Compound & Symmetry & Case & Theory & Quadrupole coupling eQVzz/h of ⁴⁷Ti [MHz] & Net spin on the atom (in its Voronoi cell) [electrons] \\
\hline
anatase TiO2 & I41/amd & Y on Ti's site next to Y on Ti's site, charge -1, spin 1/2, about C1 symmetry, nucleus: Ti with 6 O at 1.84 to 2.05 Å, 2.05 Å from the atom with the most spin & r2SCAN on HSE06 geometries & 25.5 & -0.028 \\